{"formula": "BaZnSn₃", "sg": "No. 107", "xc": "PBEsol", "electronic DOS in a window of about ±0.2 eV centered on the Fermi energy [states/eV per atom]": 0.351}
{"formula": "NbSn₂S₃Se₃", "sg": "No. 146", "case": "at 2 GPa", "xc": "r2SCAN+rVV10", "remark": "doubtful: the average over energy may be far from the value at the Fermi level itself, and can even change the other way", "electronic DOS in a window of about ±0.2 eV centered on the Fermi energy [states/eV per atom]": 0.223}
{"formula": "Pb₂RuTaO₆", "sg": "No. 123", "xc": "LDA (VWN)", "electronic DOS in a window of about ±0.2 eV centered on the Fermi energy [states/eV per atom]": 0.434, "electron spin polarization in an energy window around EF [%]": -8.61, "largest on-site spin moment [μ_B]": 0.260}
{"formula": "Co₃GaAl₂In", "sg": "No. 12", "xc": "r2SCAN", "electronic DOS in a window of about ±0.2 eV centered on the Fermi energy [states/eV per atom]": 0.397, "electron spin polarization in an energy window around EF [%]": 25.74, "largest on-site spin moment [μ_B]": 0.484}
{"formula": "Lu₂AuCu", "sg": "No. 26", "xc": "r2SCAN+D3(BJ)", "electronic DOS in a window of about ±0.2 eV centered on the Fermi energy [states/eV per atom]": 0.699}
{"formula": "BaCd₂Al", "sg": "No. 63", "case": "on the lattice of BaZn2Al", "xc": "PBEsol", "electronic DOS in a window of about ±0.2 eV centered on the Fermi energy [states/eV per atom]": 0.480}
{"formula": "LuNi2 Laves phase", "sg": "Fd-3m", "xc": "r2SCAN+rVV10", "electronic DOS in a window of about ±0.2 eV centered on the Fermi energy [states/eV per atom]": 0.585}
{"formula": "Pd2Au3AgIn3", "sg": "P-62m", "case": "at 5 GPa", "xc": "r2SCAN", "remark": "doubtful", "electronic DOS in a window of about ±0.2 eV centered on the Fermi energy [states/eV per atom]": 0.291}
{"formula": "Ni2CuSb", "sg": "P4/mmm", "xc": "LDA", "electronic DOS in a window of about ±0.2 eV centered on the Fermi energy [states/eV per atom]": 0.716, "avg. Fermi velocity vF [10⁵ m/s]": 4.055}
{"formula": "In₃AsSb₂", "sg": "No. 8", "case": "-0.8% uniaxial strain along [010]", "xc": "r2SCAN", "electronic DOS in a window of about ±0.2 eV centered on the Fermi energy [states/eV per atom]": 0.379}
{"formula": "NiCuAl2", "sg": "Imm2", "case": "+3% biaxial strain in the (001) plane, other dimensions held", "xc": "MS-B86bl", "electronic DOS in a window of about ±0.2 eV centered on the Fermi energy [states/eV per atom]": 0.397, "avg. Fermi velocity vF [10⁵ m/s]": 6.548}
{"formula": "B2 WMo", "sg": "No. 221", "xc": "optB88-vdW", "electronic DOS in a window of about ±0.2 eV centered on the Fermi energy [states/eV per atom]": 0.508, "avg. Fermi velocity vF [10⁵ m/s]": 6.365}
{"formula": "Co3Ni7", "sg": "Amm2", "case": "-1% uniaxial strain along [100]", "xc": "r2SCAN", "electronic DOS in a window of about ±0.2 eV centered on the Fermi energy [states/eV per atom]": 0.934, "electron spin polarization in an energy window around EF [%]": -70.11, "largest on-site spin moment [μ_B]": 1.938}
{"formula": "GaB₂N₂Sb", "sg": "No. 42", "xc": "rev-vdW-DF2", "remark": "doubtful: it relaxed to a cell whose proportions differ from the given one's by over 8%", "electronic DOS in a window of about ±0.2 eV centered on the Fermi energy [states/eV per atom]": 0.257}
{"formula": "Mo₄AlGeC₂", "sg": "No. 187", "case": "-1.2% biaxial strain in the (10-10) plane", "xc": "HSEsol", "electronic DOS in a window of about ±0.2 eV centered on the Fermi energy [states/eV per atom]": 0.423, "E(ε) − E(0) [meV per atom]": 5.111, "average in-plane stress (σxx + σyy)/2 (tensile > 0) [GPa]": -5.492}
{"formula": "Ba₂Cd₄InSi₃", "sg": "No. 115", "xc": "PBEsol", "electronic DOS in a window of about ±0.2 eV centered on the Fermi energy [states/eV per atom]": 0.296}
{"formula": "InAl2N2P", "sg": "P3m1", "xc": "MS1", "electronic DOS in a window of about ±0.2 eV centered on the Fermi energy [states/eV per atom]": 0.057}
{"formula": "CoAg₇", "sg": "No. 225", "xc": "rVV10", "remark": "not the ground state", "electronic DOS in a window of about ±0.2 eV centered on the Fermi energy [states/eV per atom]": 0.431, "electron spin polarization in an energy window around EF [%]": -30.69, "largest on-site spin moment [μ_B]": 1.858}
{"formula": "Sc₆RuSe₂", "sg": "No. 189", "xc": "OFR2", "electronic DOS in a window of about ±0.2 eV centered on the Fermi energy [states/eV per atom]": 0.961}
{"formula": "TeO₂", "sg": "No. 41", "xc": "r2SCAN+D3(BJ)", "electronic DOS in a window of about ±0.2 eV centered on the Fermi energy [states/eV per atom]": 0.030}
{"formula": "Ti₆AlGaN₂", "sg": "No. 38", "case": "on the lattice of Zr6AlGaN2", "xc": "r2SCAN", "electronic DOS in a window of about ±0.2 eV centered on the Fermi energy [states/eV per atom]": 0.715}
{"formula": "PbCdSe₂", "sg": "No. 123", "xc": "MS-B86bl", "electronic DOS in a window of about ±0.2 eV centered on the Fermi energy [states/eV per atom]": 0.151, "avg. Fermi velocity vF [10⁵ m/s]": 6.314}
{"formula": "Ti₄AlSiC₂", "sg": "No. 187", "xc": "r2SCAN+SOC", "electronic DOS in a window of about ±0.2 eV centered on the Fermi energy [states/eV per atom]": 0.372}
{"formula": "Cd2PbSiAs4", "sg": "I-42m", "xc": "r2SCAN", "electronic DOS in a window of about ±0.2 eV centered on the Fermi energy [states/eV per atom]": 0.174}